When monoclinic Cd3Hg9S10Se2 (space group No. 6) is calculated with PBEsol, the alloy formation enthalpy from the R3m parent compounds Cd6S5Se and Hg6S5Se is 1.032 meV per atom.